Calculated properties

PET-OMat-S+D3(BJ) (machine-learned potential) predicts that TiSi3C4 [Cm] (remark: without LO-TO splitting) has a highest Γ-point phonon frequency of 817 cm^-1.